clean InAs(110), surface In atom (bonded to 3 As, and to N of the adsorbate; 0.3 Å below the adsorbate-free surface's top heavy atom; one of 2 alike) beside the adsorbed product of the step N2H4 → NHNH2* + H* (N2H4 dissociates at a bond to H), adsorbed at an areal density of 0.64/nm² / PBEsol ΔSCF on r2SCAN+rVV10 geometries (remark: its lab check passed, but had no case like this; the product may have lower forms) / ΔBE(In 3d5/2) vs. the substrate peak -0.04 eV
hydroxylated bixbyite In2O3(111), with 3.4 bridging OH per nm², surface In atom (bonded to 5 O; 1.4 Å below the adsorbate-free surface's top heavy atom) beside reacted HCl (split into Cl (on In) and H (on O)), coverage 0.56 per nm² / PBEsol ΔSCF on r2SCAN+rVV10 geometries (remark: its lab check passed, but had no case like this; other products may be lower) / ΔBE(In 3d5/2) vs. the substrate peak 0.32 eV
clean Ta(110), In atom (in CH3In; bonded to C, and to 3 Ta of the surface) of reacted InMe3 (split into CH3In (on Ta) and 2 × CH3 (on Ta)), adsorbed at an areal density of 0.81/nm² / r2SCAN ΔSCF on r2SCAN+rVV10 geometries (remark: not checked against measurements; other products may be lower) / work-function-corrected In 3d5/2 core-level shift relative to In bonded to 3 C in gaseous InMe3 (adsorbate-free surface Φ added) -1.92 eV / initial-state part of the In 3d5/2 shift (relative to In bonded to 3 C in gaseous InMe3, after adding the adsorbate-free surface's work function) 1.40 eV / final-state (screening) part of the In 3d5/2 shift (relative to In bonded to 3 C in gaseous InMe3, after adding the adsorbate-free surface's work function) -3.32 eV
bare InP(110), surface In atom (bonded to 3 P, and to Si of the adsorbate; 0.2 Å below the adsorbate-free surface's top heavy atom) beside the adsorbed product of the step Si2Cl6 → SiCl3* + SiCl3* (SiCl3 = trichlorosilyl), coverage 0.68 per nm² / PBEsol ΔSCF on r2SCAN+rVV10 geometries (remark: its lab check passed, but had no case like this; the product may have lower forms) / ΔBE(In 3d5/2) vs. the substrate peak 0.08 eV